{"formula": "(111)-oriented copper with 13.7 × 10¹⁴ hydrogen atoms/cm² added to its bare surface", "case": "recoil ejection of CuH from the surface, outward kick normal to the surface on all of CuH including shared ligands, 9 Cu-Cu, 2 Cu-H, 2 H-Cu bonds to the surface, Cu 0.79 Å below the highest atom, A = 0.66 nm², T = 0 K", "xc": "r2SCAN", "mean Bader charge of the Cu bonded to it (before the kick) [e]": 0.11, "mean Bader charge of the H bonded to it (before the kick) [e]": -0.25}